r²SCAN run on Pd4Ag2Au5 (P-1) finished: stiffness matrix element C11 = 221 GPa, stiffness matrix element C12 = 116 GPa, stiffness matrix element C13 = 128 GPa, stiffness matrix element C22 = 220 GPa, stiffness matrix element C23 = 124 GPa, stiffness matrix element C33 = 218 GPa
r²SCAN run on ordered Sr0.5Ca0.5CuO2 (Amm2) finished: stiffness matrix element C11 = 263 GPa, stiffness matrix element C12 = 34.0 GPa, stiffness matrix element C13 = 117 GPa, stiffness matrix element C22 = 123 GPa, stiffness matrix element C23 = 57.5 GPa, stiffness matrix element C33 = 270 GPa
r2SCAN+rVV10 run on MgScInBr6 (P312) finished: stiffness matrix element C11 = 43.0 GPa, stiffness matrix element C12 = 20.3 GPa, stiffness matrix element C13 = 14.8 GPa, stiffness matrix element C33 = 17.8 GPa, stiffness matrix element C44 = 8.9 GPa, stiffness matrix element C15 = -5.5 GPa
r2SCAN+rVV10 run on ZnGeF4 (P-1) finished: stiffness matrix element C24 = 5.9 GPa, stiffness matrix element C25 = 3.8 GPa, stiffness matrix element C26 = -9.3 GPa, stiffness matrix element C34 = -3.1 GPa, stiffness matrix element C35 = -5.7 GPa, stiffness matrix element C36 = -4.9 GPa
r2SCAN+rVV10 run on ZrCuBa2S5 (Cmc2_1) finished: stiffness matrix element C44 = 10.8 GPa, stiffness matrix element C55 = 39.2 GPa, stiffness matrix element C66 = 32.3 GPa
r2SCAN+rVV10 run on Y6Si2BiTe3 (C2/m) finished: stiffness matrix element C44 = 66.0 GPa, stiffness matrix element C55 = 36.8 GPa, stiffness matrix element C66 = 32.5 GPa, stiffness matrix element C15 = 13.9 GPa, stiffness matrix element C25 = -7.1 GPa, stiffness matrix element C35 = -5.2 GPa
r2SCAN+rVV10 run on SnCdSbP (I2_12_12_1) finished: stiffness matrix element C11 = 70.1 GPa, stiffness matrix element C12 = 42.8 GPa, stiffness matrix element C13 = 42.4 GPa, stiffness matrix element C22 = 76.9 GPa, stiffness matrix element C23 = 43.9 GPa, stiffness matrix element C33 = 74.4 GPa
r2SCAN+U run on CrSr2BaF8 (P-1) finished: stiffness matrix element C11 = 82.6 GPa, stiffness matrix element C12 = 32.7 GPa, stiffness matrix element C13 = 32.6 GPa, stiffness matrix element C22 = 85.3 GPa, stiffness matrix element C23 = 34.3 GPa, stiffness matrix element C33 = 82.4 GPa
r²SCAN run on Ag4Zn2Ga (Cmmm) finished: stiffness matrix element C44 = 43.2 GPa, stiffness matrix element C55 = 33.3 GPa, stiffness matrix element C66 = 46.3 GPa
r²SCAN run on Sc3Fe2Ge3 (Cmcm) finished: stiffness matrix element C11 = 165 GPa, stiffness matrix element C12 = 109 GPa, stiffness matrix element C13 = 56.7 GPa, stiffness matrix element C22 = 139 GPa, stiffness matrix element C23 = 41.1 GPa, stiffness matrix element C33 = 207 GPa
r²SCAN run on Y4TeSeS2 (P2/m) finished: stiffness matrix element C46 = 27.9 GPa
r²SCAN run on ScMg2PN4 (Pmn2_1) finished: stiffness matrix element C44 = 76.3 GPa, stiffness matrix element C55 = 97.5 GPa, stiffness matrix element C66 = 78.2 GPa
r²SCAN run on Sr3MoO6 (P21/c) finished: stiffness matrix element C11 = 179 GPa, stiffness matrix element C12 = 101 GPa, stiffness matrix element C13 = 73.2 GPa, stiffness matrix element C22 = 190 GPa, stiffness matrix element C23 = 65.6 GPa, stiffness matrix element C33 = 196 GPa
r²SCAN run on PdK2Te3O12 (R-3m) finished: stiffness matrix element C11 = 252 GPa, stiffness matrix element C12 = 65.8 GPa, stiffness matrix element C13 = 59.2 GPa, stiffness matrix element C33 = 181 GPa, stiffness matrix element C44 = 79.0 GPa, stiffness matrix element C14 = 13.3 GPa
r2SCAN+U run on PdNiTeO6 (P4_2nm) finished: stiffness matrix element C11 = 229 GPa, stiffness matrix element C12 = 204 GPa, stiffness matrix element C13 = 133 GPa, stiffness matrix element C33 = 438 GPa, stiffness matrix element C44 = 104 GPa, stiffness matrix element C66 = 190 GPa
r²SCAN run on NbTaB3 (Cmcm) finished: stiffness matrix element C44 = 230 GPa, stiffness matrix element C55 = 262 GPa, stiffness matrix element C66 = 255 GPa